Computed values

Calculations on YRuSi [Pnma, no. 62] (DFT-r2SCAN optimised structure, b$_{0}$ < a$_{0}$ < c$_{0}$) with r²SCAN + Boltzmann transport with a constant mean free path (remark: not checked against measurements) yield a transverse Lorentz-force magnetoresistance Δρ/ρ (mean over three axes, B × MFP = 100 T nm) of 1.4 %, a transverse Lorentz-force magnetoresistance Δρ/ρ (mean over three axes, B × MFP = 1000 T nm) of 43 %, a relative resistivity change from orbital motion in a longitudinal magnetic field, averaged over three axes at Bℓ = 100 T nm of 0.67 % and a relative resistivity change from orbital motion in a longitudinal magnetic field, averaged over three axes at Bℓ = 1000 T nm of 16 %.

Calculations on gaseous Ir(C5Me5)⁺ (doublet, cation of: (pentamethylcyclopentadienyl)iridium) with ωB97X-D3(BJ) yield an Ir Hirshfeld charge of 0.38 e, a Hirshfeld charge on the pentamethylcyclopentadienyl ligand of 0.62 e, a Hirshfeld spin density on Ir of 0.73 and a Hirshfeld spin population on the pentamethylcyclopentadienyl ligand of 0.27.

With r²SCAN molecular dynamics, we obtain for the recoil ejection of Cu from the surface of pristine copper (111) surface (one recoil event of 5.187 eV, momentum normal to the surface and toward the vacuum, outermost Cu held to the surface by 9 Cu–Cu bonds, 0.66 nm² cell at 0 K) (remark: may be off, as the trajectory didn't conserve energy well) a normal component of the Cu kinetic energy after 14.41 fs of 4.85 eV, a normal component of the Cu kinetic energy after 26.34 fs of 4.36 eV, a normal component of the Cu kinetic energy after 41.77 fs of 3.57 eV, a normal component of the Cu kinetic energy after 59.2 fs of 2.63 eV, a normal component of the Cu kinetic energy after 76.1 fs of 1.93 eV and a normal component of the Cu kinetic energy after 100.71 fs of 1.21 eV.

Calculations on Ga adatom on a free-standing 1H-MoSe$_{2}$ monolayer with two neighbouring V_Se2 column vacancies, top and bottom Se missing in each (at its final position after adsorption) with r²SCAN+rVV10 (remark: this method missed its lab check) yield an out-of-plane distance from the center plane of the sheet of 0.88 Å.

With ωB97M(2)//PBE0-D3(BJ), we obtain for the gas-phase reaction HfCl3(OtBu) → HfCl3(OH) + Me2C=CH2 (remark: not checked against measurements) a one-step enthalpy of the transition state relative to the reactants at 298 K of 205.9 kJ mol⁻¹.

With r2SCAN, we obtain for a Ga atom (neighbours O at 1.87, 1.88 and 1.89 Å; nearest metal Zn at 2.69 Å; 1.77 Å from the defect) with the most spin in its sphere at an O vacancy (charge +1; the missing O was bonded to 2 Ga and 2 Zn; nearest metals Zn at 1.4 Å, Ga at 1.8 Å, Zn at 2.3 Å, Ga at 2.3 Å and Ga at 3.4 Å) in amorphous In-Ga-Zn oxide (In:Ga:Zn = 1:3:2) (remark: not checked against measurements; a learned potential made the glass; this method's Ga and In couplings were 30 to 70% too small in two measured radicals; the isotropic part lacks core polarization; this form is never the stable one in HSE06) a Fermi contact term of the ⁶⁹Ga nucleus of 2249 MHz, a ⁶⁹Ga hyperfine tensor eigenvalue closest to zero of 2177 MHz, a principal ⁶⁹Ga HFCC (middle in magnitude) of 2182 MHz and a largest-magnitude principal value of the ⁶⁹Ga hyperfine tensor of 2389 MHz.

Calculations on polar orthorhombic ZrO$_{2}$ whose cation sites are 12.5% Gd and 6.25% Si, with 3.12% of the O sites vacant to compensate (fully relaxed Zr$_{26}$Gd$_{4}$Si$_{2}$O$_{62}$ supercell, one special quasi-random structure) with r2SCAN (remark: not checked against measurements; the polar phase is strongly distorted) yield an average ion-clamped dielectric constant ε$_{∞}$ of 4.76.

Calculations on bis(ethylcyclopentadienyl)ruthenium adsorbed on a full inhibitor layer of pyridine (bound by pyridine → C5H4N* + ½ H2; 4.6 per nm²), less one molecule per cell, on clean (110) surface of molybdenum (1.54 nm² surface unit cell) with r²SCAN+rVV10 (remark: not checked against measurements) yield an energy of molecular adsorption, with negative values meaning bound of -0.86 eV.

With transition-state theory on r²SCAN+rVV10, we obtain for the reaction O-H* + Ru(dmpd)2 → O-Ru(dmpd)* + Hdmpd (Ru(dmpd)2 = bis(2,4-dimethylpentadienyl)ruthenium) on amorphous HfO2 with 6.7 OH per nm² (1.19 nm² cell, gas at 10 Pa) (remark: this method missed its lab check on sticking probabilities; an approximate top, which may be no true saddle; one patch of a glass that a learned potential made; the saddle may be that of another motion) a log10(net TOF / s⁻¹) at 150 °C, without competing reactions of -5.0, a log10(net TOF / s⁻¹) at 250 °C, without competing reactions of -2.3, a log10(net TOF / s⁻¹) at 350 °C, without competing reactions of -2.0 and a log10(net TOF / s⁻¹) at 450 °C, without competing reactions of -1.9.

Calculations on InGaZnO$_{4}$:Ge (R3m, 25% substitution on the Zn site, [Ge] = 3.1×10²¹ cm⁻³) (crystal with separate Ga and Zn layers, neutral dopants in a periodic supercell, undoped r2SCAN lattice parameters, without SOC) with LAK on r²SCAN geometries (remark: not checked against measurements) yield a dopant-induced CB edge shift (host-core reference) of -0.378 eV, a retained spectral weight at the conduction band minimum (CBM) of 93 % and a Ge character of the CBM of 5.4 %.

Calculations on erbium on the boron site in h-boron nitride (μ_Er = 0 eV and μ_B = 0 eV, referenced to the elements) with r²SCAN+rVV10 with HSE06 band edges (remark: not converged with the cell's size; the guest's 4f shell is frozen; not checked against measurements) yield a formation energy at the VBM for charge state 0 of 3.26 eV, a formation energy at the VBM for charge state -1 of 8.35 eV, a formation energy at the VBM for charge state -2 of 14.32 eV and a ΔH$_{f}$ (E$_{F}$ = E$_{VBM}$ + E$_{g}$/2) of 3.26 eV.

Calculations on the protolytic elimination of H$_{2}$ from SiH$_{2}$I$_{2}$ + CH$_{3}$OH to form SiHI$_{2}$OCH$_{3}$ in the gas phase with PW6B95-D3(BJ)//ωB97X-D3(BJ) (remark: the same calculation in ωB97M-V missed its lab check on activation energies) yield a ΔH‡(298 K) relative to separated reactants on the singlet surface of 111.7 kJ mol⁻¹.